At the LDA level, Y5Bi4S in #87 shows a N(E) within ~0.4 eV of EF of 0.284 states/eV per atom.

According to r2SCAN, a neutral native yttrium interstitial in CaYSc2Se4 in #10 (32-site supercell) has a N(E) within ~0.4 eV of EF of 0.517 states/eV per atom.

According to PBEsol, the neutral zirconium vacancy (15-fold site) in Zr3InC in #12 (30-site supercell) has a N(E) within ~0.4 eV of EF of 0.692 states/eV per atom.

At the AM05 level, a neutral Ag-on-Au antisite (site 4 of 5) in PdAu12Ag3 in P4/mmm (32-atom cell) shows a N(E) within ~0.4 eV of EF of 0.303 states/eV per atom.

According to AM05, MgIn2Ga2 in #127 has a N(E) within ~0.4 eV of EF of 0.437 states/eV per atom.

At the HSE06 level, Ir2Pt2Ni3 in #12 shows a N(E) within ~0.4 eV of EF of 0.459 states/eV per atom, a spin polarization near the Fermi level of -6.32 % and a largest single-site spin moment (m_max) of 1.323 μ_B.

At the BEEF-vdW level, Cr substituting for V in Sr3HfV2O9 in P-3m1 (1 in 4) shows a N(E) within ~0.4 eV of EF of 0.255 states/eV per atom, a spin polarization near the Fermi level of 37.37 %, a net μ_spin per cell of 4.824 μ_B and a largest single-site spin moment (m_max) of 2.504 μ_B.

At the r2SCAN+SOC level, a neutral Pt-on-Ir antisite in Y2IrPt3Al4 in P-4m2 (40-atom cell) shows a N(E) within ~0.4 eV of EF of 0.498 states/eV per atom.

According to PBEsol, Y3IrO7 in #63 has a N(E) within ~0.4 eV of EF of 0.393 states/eV per atom, a spin polarization near the Fermi level of -31.87 % and a largest single-site spin moment (m_max) of 0.796 μ_B.

According to PBEsol, MnCo3PtNi3 in #25 has a N(E) within ~0.4 eV of EF of 1.355 states/eV per atom, a spin polarization near the Fermi level of -24.08 % and a largest single-site spin moment (m_max) of 2.813 μ_B.

At the r2SCAN level, Au substituting for Ir (site 2 of 2) in TiCrIr6 in P-6m2 (1 in 18) shows a N(E) within ~0.4 eV of EF of 0.589 states/eV per atom.

At the HSE06 level, indium replacing germanium in tungsten digermanide in #139 (1/18 substitution) shows a N(E) within ~0.4 eV of EF of 0.198 states/eV per atom.